Computed values

* amorphous Ga2O3, O atom (bonded to 3 Ga; 2.89 Å from the defect) at an O vacancy (charge 0; the missing O was bonded to 3 Ga; nearest metals Ga at 1.4 Å, Ga at 1.5 Å, Ga at 2.3 Å, Ga at 3.2 Å and Ga at 3.6 Å): r2SCAN meta-GGA (remark: not checked against measurements; a learned potential made the glass; with the core hole its sign may differ) initial-state O 1s binding-energy shift (relative to its element's mean in the defect-free film) 0.01 eV, initial-state O 1s binding-energy shift (relative to the same atom without the defect) 0.03 eV
* monoclinic HfO2(-111) fluorinated to 18.3 F atoms/nm², surface Hf atom (bonded to 5 F and 2 O, and to N of the adsorbate; 1.0 Å below the adsorbate-free surface's top heavy atom) beside intact adsorbed Hf(NMe2)4, surface concentration Γ = 0.76 nm⁻²: PBEsol ΔSCF on r2SCAN+rVV10 geometries (remark: its lab check passed, but had no case like this; the surface is metastable, as it has a lower form; its calibration, in a metal, may not carry over; a bond of the surface opens; less sure, as electrons probably drifted into a level that the hole pulls down; less sure for a transition metal in a compound) core-level Hf 4f7/2 binding energy (from the vacuum level of the adsorbate-free surface, calibrated to one measured line) 24.66 eV
* Si(100)-(2×1), with one OH and one H on each dimer, and every OH on the same side of the row, C atom (bonded to 3 H and Ga; one of 3 alike) of intact adsorbed GaMe3, coverage 0.85 per nm²: PBEsol ΔSCF on r2SCAN+rVV10 geometries (remark: not checked against measurements) core-level C 1s binding-energy shift (relative to C bonded to 3 H and Ga in gaseous GaMe3) -2.02 eV
* H-transfer step from adsorbed CH3C(O)2CHC(CH)O to the Ru(10-15) surface, CH3C(O)2CHC(CH)O* → CH3C(O)2CC(CH)O* + H*: optB88-vdW//rev-vdW-DF2 (remark: not checked against measurements) reaction energy (each species adsorbed separately) -0.25 eV